First-principles data

prereaction complex for the ligand exchange SnCl2(g) + SiH2Cl2(g) → SnHCl(g) + SiHCl3(g), singlet spin state by ωB97X-D3(BJ) => Sn-Cl distance (bond that the reaction breaks) 2.38 Å, Sn-Cl Mayer bond order (bond that the reaction breaks) 0.90, Si-H distance (bond that the reaction breaks) 1.47 Å, Si-H Mayer bond order (bond that the reaction breaks) 0.95, Sn-H distance (bond that the reaction forms) 3.69 Å, Sn-H Mayer bond order (bond that the reaction forms) 0.00